First-principles data

TPSS predicts that InSc$_5$N$_6$ (100) in No. 12 (4.8 Å film) has a work function of 3.3 eV.

In the lab, ZnSnP2 (chalcopyrite, I-42d) shows an electron affinity of 4.25 eV. HSE06@PBE predicts that the (110) surface of chalcopyrite ZnSnP2 in I-42d (6.0 Å film) has an electron affinity of 4.9 eV.

DFT-PBEsol gives Mn$_4$S$_5$O$_3$ in No. 6 (remark: not the ground state) a density of states within about 0.4 eV of the Fermi level of 0.382 states/eV per atom, a spin polarisation near the Fermi level of -0.82 %, a largest spin moment on one atom of 2.873 μB and an energy of mixing from MnO2 and MnS2 in the Pnma structure of 96.44 meV/atom.

DFT-PBEsol gives the (010) surface of B33 ZrNi in Cmcm (19.7 Å film) a density of states within about 0.2 eV of the Fermi level of 0.850 states/eV per atom.

DFT-PBE gives Cl incorporated on the S sublattice (Cl$_{\mathrm{S}}$) (4-fold site) in Chevrel-phase lanthanum molybdenum sulfide (1 in 16) (remark: doubtful) a density of states within about 0.4 eV of the Fermi level of 0.185 states/eV per atom.

DFT-PBEsol gives Pt$_4$Os (10$\bar{1}$1) in No. 166 (4.8 Å film) a work function of 5.7 eV.

PET-OMat-S (machine-learned potential) predicts that Pd$_6$Si$_2$Ge in No. 174 has an energy of formation of -0.7 eV/atom.

DFT (LDA) gives diamond cubic elemental tin (001) (6.5 Å film, hydrogen-capped) an ionization energy of 5.1 eV.

DFT-PBEsol predicts that Ba3NP in Pm-3m has a volume of 30 Å³/atom.

DFT-PBE predicts that a (111)-cut slab of cobalt disilicide (about 12 Å thick, with Cu for the outermost Si) has a work function of 4.4 eV.

DFT-PBEsol predicts that a neutral Y-on-Ta antisite (site 2 of 2) in LaYTa2O8 in P2 (24-atom cell) (remark: doubtful) has a net spin moment of the cell of 1.946 μB and a largest spin moment on one atom of 0.348 μB.

DFT (LDA) predicts that CSi$_7$ in No. 160 has a density of states within about 0.2 eV of the Fermi level of 0.070 states/eV per atom.

DFT (LDA) predicts that a free-standing 2D crystal of NbSSe in No. 160 (3 layers) (remark: doubtful) has a work function of 6.1 eV.

In the lab, CeO2 (Fm-3m) shows a band gap of 3.2 eV (bulk). HSE03 gives ceria (CeO2) in Fm-3m a computed widest gap near the Fermi level of 3.161 eV and a computed gap between filled and empty levels of 3.161 eV.

DFT-PBE gives a neutral Te vacancy in K4SnTe4 in P-43m (36-atom cell, from the pure elements) (remark: doubtful: it includes the strain energy of another functional's geometry) a defect formation energy of 0.7 eV.

DFT-r2SCAN predicts that Ta3NbC2 in P2/m has a lattice constant a of 5.399 Å, a lattice constant b of 3.120 Å, a lattice constant c of 9.901 Å and a β of the conventional cell of 90.09 °.

Measurements on ZrO2 (monoclinic, P21/c) find a mean surface energy of 1.9 J/m² (surface enthalpy, derived from experimental data). DFT (LDA) gives polar orthorhombic zirconium oxide (100) (10.6 Å film) (remark: doubtful: it includes the strain energy of another functional's geometry) a surface energy of 1.9 J/m2.

DFT (LDA) gives a free-standing 2D crystal of BiSbSeTe$_2$ (remark: doubtful) an electron affinity of 4.6 eV.

DFT (LDA) gives vanadium incorporated on the Mo sublattice (site 2 of 2) in MoTiN$_2$ in No. 156 (1 in 8) a density of states within about 0.4 eV of the Fermi level of 0.515 states/eV per atom.

As measured, KI (Fm-3m) has an electron affinity of 1.2 eV. PBE+D4 predicts that potassium iodide (110) in No. 221 (15.4 Å film) has an electron affinity of 2.0 eV.

DFT-PBEsol gives the (100) surface of GaNbO4 in I-4m2 (3.8 Å film) a surface energy of 0.6 J/m2.

DFT-PBE predicts that S incorporated on the Te sublattice (S$_{\mathrm{Te}}$) in marcasite iron ditelluride (1 in 16) has a density of states within about 0.4 eV of the Fermi level of 0.343 states/eV per atom.

revPBE gives zinc germanium dinitride (11$\bar{2}$0) in No. 156 (9.6 Å film) (remark: doubtful: it includes the strain energy of another functional's geometry) a surface energy of 0.8 J/m2.

PET-OMat-S (machine-learned potential) predicts that Al$_3$Cu in No. 221 has a volume of 15 Å³/atom.